Computed values

compound, case, method, remark, site-averaged magnitude of C_Q for ¹⁷O (8 sites) [MHz], minimum magnitude of the ¹⁷O quadrupolar coupling constant C_Q over 8 sites [MHz], maximum magnitude of the ¹⁷O quadrupolar coupling constant C_Q over 8 sites [MHz], spread (1 s.d.) in the absolute value of the nuclear quadrupole coupling constant C_Q of ¹⁷O among 8 sites [MHz]
amorphous InGaZnO4 cooled from the melt at 270 K/ps, O atom (of those within 4 Å) whose 1s level changes most at an O vacancy holding two H (charge 0), r2SCAN, such values missed their lab check; a learned potential made the glass; some sites include a lasting rearrangement of the glass, 3.75, 0.87, 6.80, 2.19